Computed values

With r²SCAN, we obtain for ZnAu3Zr (C2/m) a real permittivity ε′ at 633 nm of 2.9 and an imaginary part of the dielectric constant at a wavelength of 633 nm of 23.
Calculations on KMgCoCl5 (C2/c) with r2SCAN+U+rVV10 yield an energy above the convex hull of 37 meV/atom and a theoretical density of 2.49 g/cc.